First-principles data

[PBEsol] RuPdGaAl [F-43m, No. 216], Sn_Ga defect, 1 out of 8: substitution energy = 1.17 eV
[BEEF-vdW] La2Ga2Sn [P4/mbm, No. 127], neutral V_Sn defect, relative to the pure elements, supercell of 30 atoms (remark: doubtful: it includes the strain energy of another functional's geometry): defect formation energy = 2.25 eV
[r²SCAN] Ge4Se3Te [Pmn2_1, No. 31]: lattice constant a = 11.52 Å, lattice constant b = 5.863 Å, lattice constant c = 5.876 Å
[r²SCAN] Ba2Nb5O9 [P4/mmm], Ta substituting for Nb (5-fold site), 1 in 10: density of states within about 0.4 eV of the Fermi level = 0.176 states/eV per atom
[PBEsol] NiAu5 [C2/m, No. 12] (remark: without LO-TO splitting): top optical phonon = 205 cm⁻¹
[MACE-MPA-0 (machine-learned potential)] Pd2PtZn2O8 [C2/m, No. 12]: volume = 11.9 Å³ per atom
[EV93] double perovskite La2MnNiO6 [P2_1/c, No. 14]: largest spin moment on one atom = 2.888 μB [experiment: La2MnNiO6 (double perovskite): ordered moment 3 μB (ceramic, for Mn, neutron diffraction)]
[optPBE-vdW] Zr6N [C2/m, No. 12], P_N defect, 1 out of 4 (remark: doubtful: it includes the strain energy of another functional's geometry): substitution energy = 2.26 eV